Calculated properties

At the HSE06 hybrid DFT level, ordered Sr0.5Ca0.5HgSn (space group P3m1, #156) shows a C33 of 54.76 GPa, a C44 of 36.42 GPa, a Hill-averaged Poisson ratio of 0.227, a longitudinal acoustic velocity (polycrystalline average) of 3.292 km s⁻¹, a transverse acoustic velocity vT in polycrystalline form of 1.956 km s⁻¹ and a Debye temperature ΘD from the average sound velocity of 213.0 K.
At the r2SCAN meta-GGA level, Cr1 Nb5 (space group Cmmm, #65) (at 10 GPa) shows a minimum optical phonon frequency ω_min at the Γ point (imaginary modes negative) of 131.2 cm-1.
According to DFT (PBEsol), B4 Ta1 V1 (space group Immm, #71) (remark: without LO-TO splitting) has a highest Γ-point phonon frequency of 886 cm-1.
At the r2SCAN+D3(BJ) level, Ca2 F1 P1 (space group Pmmn, #59) (+3% biaxial strain in the (001) plane, other dimensions held) shows a theoretical Eg (direct) of 1.609 eV.